First-principles data

r2SCAN meta-GGA run on Mo2MnB2 (space group P4/mbm) finished: root-mean-square Fermi velocity = 3.63 10⁵ m/s
r2SCAN meta-GGA run on CaYSe4 (space group P4mm) finished: root-mean-square Fermi velocity = 7.02 10⁵ m/s, difference between the highest and the lowest plasma frequency in r2SCAN = 4.40 eV
r2SCAN meta-GGA run on cubic Co₂FeTi (space group Fm3̄m) finished: root-mean-square Fermi velocity = 4.50 10⁵ m/s, excess of the majority spin's squared plasma frequency over the minority's = 13.2 eV²
r2SCAN meta-GGA run on tetragonal Mn₂MgH (space group I4̄m2) finished: root-mean-square Fermi velocity = 5.72 10⁵ m/s, excess of the majority spin's squared plasma frequency over the minority's = 9.7 eV²